Computed values

Crystal & Symmetry & System & Functional & Remark & Result \\
\hline
trigonal ZrLu$_{2}$N$_{3}$ & P$\bar{3}$m1 & - & DFT-PBEsol & - & density of states within about 0.2 eV of the Fermi energy 0.174 states/eV per atom; Voigt–Reuss–Hill shear modulus 165.6 GPa; VRH Young's modulus 395.2 GPa; elastic modulus C$_{11}$ 432.4 GPa; elastic modulus C$_{12}$ 103.2 GPa; elastic modulus C$_{13}$ 111.7 GPa \\
tetragonal SnO & - & - & v2-sregTM & - & density of states within about 0.2 eV of the Fermi energy 0.041 states/eV per atom \\
hexagonal Zn$_{6}$ZrLa & P$\bar{6}$m2 & - & DFT-PBEsol & - & density of states within about 0.2 eV of the Fermi energy 0.521 states/eV per atom; Voigt–Reuss–Hill shear modulus 26.03 GPa; VRH Young's modulus 70.99 GPa; elastic modulus C$_{11}$ 107.0 GPa; elastic modulus C$_{12}$ 73.46 GPa; elastic modulus C$_{13}$ 69.10 GPa \\
Co3CuAl4 & P4/mmm & - & DFT (r2SCAN) & - & density of states within about 0.2 eV of the Fermi energy 0.355 states/eV per atom \\
cubic NiWTi$_{2}$ & Fm$\bar{3}$m & +0.5% strain applied along the [001] axis & DFT (r2SCAN) & - & density of states within about 0.2 eV of the Fermi energy 0.444 states/eV per atom; average Fermi velocity 3.205 10⁵ m/s; energy relative to the unstrained structure 0.262 meV atom⁻¹; uniaxial stress σ (positive in tension) 1.149 GPa \\
γ-TiCu & P4/nmm & - & optB88-vdW & - & density of states within about 0.2 eV of the Fermi energy 0.619 states/eV per atom; average Fermi velocity 3.857 10⁵ m/s \\
rhombohedral Ge$_{3}$Te$_{4}$ & R$\bar{3}$m & - & hybrid DFT (HSE06) & doubtful & density of states within about 0.2 eV of the Fermi energy 0.581 states/eV per atom \\
rhombohedral Zn$_{3}$Ni$_{3}$Ge & R$\bar{3}$m & - & DFT-PBEsol & doubtful & density of states within about 0.2 eV of the Fermi energy 0.497 states/eV per atom \\
rhombohedral ZrTe$_{2}$ & R$\bar{3}$m & external pressure of 1.5 GPa & r2SCAN+D3(BJ) & - & density of states within about 0.2 eV of the Fermi energy 0.238 states/eV per atom; average Fermi velocity 4.919 10⁵ m/s \\
rhombohedral Zr$_{2}$N & R$\bar{3}$m & - & DFT (r2SCAN) & - & density of states within about 0.2 eV of the Fermi energy 0.697 states/eV per atom; average Fermi velocity 4.017 10⁵ m/s; elastic modulus C$_{11}$ 284.1 GPa; elastic modulus C$_{12}$ 95.48 GPa; elastic modulus C$_{13}$ 83.79 GPa; elastic modulus C$_{33}$ 279.9 GPa \\
Ta2AlCo5 & C222 & - & DFT (LDA) & - & density of states within about 0.2 eV of the Fermi energy 1.021 states/eV per atom; spin polarization P close to the Fermi level -20.77 %; largest local magnetic moment (spin contribution) 0.795 μ_B \\
ScMo5 & C2/m & +1.5% biaxial strain in the (001) plane & vdW-DF3-opt1 & - & density of states within about 0.2 eV of the Fermi energy 0.680 states/eV per atom; energy relative to the unstrained structure 8.662 meV atom⁻¹; mean in-plane stress σ$_{∥}$ (positive = tensile) 5.663 GPa \\
hexagonal WHfSe$_{2}$Te$_{2}$ & P$\bar{6}$m2 & - & rVV10 & - & density of states within about 0.2 eV of the Fermi energy 0.418 states/eV per atom \\
monoclinic In$_{2}$BNSb$_{2}$ & Cm & - & AM05 & - & density of states within about 0.2 eV of the Fermi energy 0.184 states/eV per atom \\
Zr3SSeTe4 & P3m1 & +2% (0001) biaxial strain, out-of-plane dimension fixed & DFT-PBEsol & - & density of states within about 0.2 eV of the Fermi energy 0.165 states/eV per atom \\
orthorhombic Si$_{2}$CGe & Pmn2$_{1}$ & -1.2% strain applied along the [010] axis & BEEF-vdW & - & density of states within about 0.2 eV of the Fermi energy 0.177 states/eV per atom \\
cubic ordered Hf$_{0.75}$Zr$_{0.25}$ & Pm$\bar{3}$m & - & DFT (r2SCAN) & - & density of states within about 0.2 eV of the Fermi energy 1.403 states/eV per atom; average Fermi velocity 4.034 10⁵ m/s; free-carrier plasma energy averaged over all directions 5.805 eV; direction-averaged resistivity scaling figure of merit (ρ$_{0λ}$) 7.065 10⁻¹⁶ Ω m² \\
orthorhombic Fe$_{5}$V & Cmmm & - & DFT-PBEsol & - & density of states within about 0.2 eV of the Fermi energy 1.322 states/eV per atom; spin polarization P close to the Fermi level -2.94 %; largest local magnetic moment (spin contribution) 1.079 μ_B \\
orthorhombic MoNb$_{4}$Ta & Cmmm & +2% strain applied along the [100] axis & rVV10 & - & density of states within about 0.2 eV of the Fermi energy 1.325 states/eV per atom; energy relative to the unstrained structure 4.005 meV atom⁻¹; uniaxial stress σ (positive in tension) 3.413 GPa \\
TiMo2CN2 & Cm & - & DFT-PBEsol & - & density of states within about 0.2 eV of the Fermi energy 0.189 states/eV per atom; Voigt–Reuss–Hill shear modulus 244.7 GPa; VRH Young's modulus 594.9 GPa; free-carrier plasma energy averaged over all directions 2.223 eV; direction-averaged resistivity scaling figure of merit (ρ$_{0λ}$) 33.76 10⁻¹⁶ Ω m²; Poisson's ratio (Voigt–Reuss–Hill average) 0.216 \\
tetragonal RuTi$_{2}$Zr & P4mm & - & r2SCAN+SOC & - & density of states within about 0.2 eV of the Fermi energy 1.200 states/eV per atom; average Fermi velocity 2.820 10⁵ m/s \\
AgF2 & P21/c & +0.5% biaxial strain in the (001) plane & TASK & - & density of states within about 0.2 eV of the Fermi energy 0.408 states/eV per atom \\
ScTi2Al4 & I4/mmm & - & optB88-vdW & - & density of states within about 0.2 eV of the Fermi energy 0.961 states/eV per atom \\
hexagonal SnZrYC & P$\bar{6}$m2 & - & BEEF-vdW & - & density of states within about 0.2 eV of the Fermi energy 0.313 states/eV per atom \\
trigonal Co$_{3}$Fe$_{2}$Si & P$\bar{3}$m1 & - & PBEsol+SOC & - & density of states within about 0.2 eV of the Fermi energy 0.923 states/eV per atom; largest local magnetic moment (spin contribution) 2.751 μ_B; maximum absolute m$_{orb}$ over all atomic sites 0.063 μ_B \\
tetragonal InCu$_{5}$Te & P4/mmm & using the Ni$_{5}$InTe cell parameters & DFT-PBEsol & - & density of states within about 0.2 eV of the Fermi energy 0.261 states/eV per atom \\
SiGe8C & R3m & - & hybrid DFT (HSE06) & - & density of states within about 0.2 eV of the Fermi energy 0.049 states/eV per atom \\
orthorhombic V$_{2}$ScN$_{3}$ & Immm & - & DFT-PBEsol & - & density of states within about 0.2 eV of the Fermi energy 0.614 states/eV per atom; free-carrier plasma energy averaged over all directions 4.901 eV; direction-averaged resistivity scaling figure of merit (ρ$_{0λ}$) 8.074 10⁻¹⁶ Ω m² \\
tetragonal Al$_{3}$FeMn$_{2}$ & P4/mmm & strained +4.5% in shear between [001] and [110] & DFT-PBEsol & - & density of states within about 0.2 eV of the Fermi energy 0.727 states/eV per atom; spin polarization P close to the Fermi level -45.03 %; largest local magnetic moment (spin contribution) 2.038 μ_B; energy relative to the unstrained structure 10.90 meV atom⁻¹; σ$_{shear}$ 6.376 GPa \\
cubic AlLa$_{2}$Mg & Fm$\bar{3}$m & - & WC & - & density of states within about 0.2 eV of the Fermi energy 0.812 states/eV per atom; average Fermi velocity 2.941 10⁵ m/s \\
hexagonal AgPdLa$_{2}$Ge$_{2}$ & P$\bar{6}$m2 & - & MS-B86bl & - & density of states within about 0.2 eV of the Fermi energy 0.591 states/eV per atom \\
MgRh2Ga & Fm-3m & on the lattice of MgRh2Si & AM05 & - & density of states within about 0.2 eV of the Fermi energy 0.275 states/eV per atom; average Fermi velocity 8.051 10⁵ m/s \\